First-principles data

We ran hybrid DFT (HSE06) on Cd6Si2As5I5 [C2] and found that its calculated band-gap energy is 1.83 eV.

When CaAg3F6 [Cmmm] is calculated with r²SCAN, with HSE06's ε∞, the max. Gamma-point phonon frequency (incl. LO/TO splitting) is 486 cm^-1.

When BiAl₂O₃F₃ [Pnma] is calculated with hybrid DFT (HSE06), the calculated band-gap energy is 4.01 eV.

When Be₃SiPS₂Cl₃ [Fmm2] is calculated with r²SCAN+rVV10, the mean atomic volume is 18.2 Å^3/atom.

When the (10-14) surface of MgTiN2 [R-3m] (sites: 2) is calculated with the study of adsorption in the RPA (on RPBE's orbitals and r²SCAN+rVV10's structures), the RPA adsorption energy of CO is -0.19 eV and the RPA energy of CO bound to a single surface atom minus that at its lowest-energy other site is -0.57 eV.

We ran r²SCAN+U on RhTi₂₃O₄₈ [Cm] and found that its mean atomic volume is 12.0 Å^3/atom.

We ran r²SCAN+U on VBO4 [P-43n] and found that its mean atomic volume is 17.5 Å^3/atom.

When Li₂MgSiTe₄ [I4̄2m] is calculated with r²SCAN+rVV10, the mean atomic volume is 29.9 Å^3/atom.

We ran G0W0@r²SCAN on RbBa₂PBr₂ [P6₃/mmc] and found that its calculated Eg^G₀W₀ is 2.63 eV.

We ran DFT (PBEsol) on CsTi₂OTe₂ [P4/mmm] and found that its bulk modulus B is 51 GPa.

We ran DFT (r2SCAN) on La₃NdO₆ [Ia3̄] and found that its bulk modulus B is 121 GPa.

When AuBiSb [P213] is calculated with DFT (r2SCAN), the bulk modulus B is 75 GPa.

We ran DFT (r2SCAN) on a Ti₉C₄O₂(0001) slab [P3̄c1] and found that its surface energy σ is 2.32 J/m^2.

When Ag3VO4 [I-42m] is calculated with DFT (r2SCAN), the ρ is 6.00 g/cm3, the signed distance to the hull of all other phases (positive above) is 37 meV atom⁻¹ and the cohesive energy is 4.31 eV per atom.

When ordered Sc₂Se₀.₅S₂.₅ [C2/m] is calculated with DFT (r2SCAN), the net spin moment is 0.00 μB per atom.

We ran G0W0 with spin-orbit coupling on Sr3Zn2As2S2 [R-3m] and found that its calculated band-gap energy is 1.55 eV.